1. La2Mg4PdCu (space group Amm2, No. 38): r²SCAN formation enthalpy -0.4 eV per atom